Computed values

At the GGA-PBEsol level, the band of the symmetric C-H stretch of CH3 bonded to Si (3 modes per cell) at the reacting site before the step O-SiMe3* + SiH2Cl2 → O-SiH2Cl* + SiMe3Cl (earlier: SiMe3(NMe2) binds at O-H and loses NMe2 as HNMe2) on α-cristobalite SiO2(101) with a single-silanol density of 4.9 nm⁻² (A_cell = 1.6 nm²) (remark: such values missed their lab check in r2SCAN+rVV10) shows an intensity-weighted ⟨ν̃_harm⟩ of 2945 cm^-1.